First-principles data

rhodium deposition on a Rh(111) substrate by thermal ALD with sequential Rh(CpEt)(CO)2 and H2 exposures, doses: 10 Pa for 2 s then 100 Pa for 10 s, with 5 s purges by a mean-field microkinetic model on optB88-vdW//rev-vdW-DF2 (worse than guessing on published processes) (remark: this model missed its lab check; the model has no sink for the precursor's carbon, so any that stays limits growth; the window has gaps) → minimum temperature of the ALD window, scanned from 50 to 400 °C 100 °C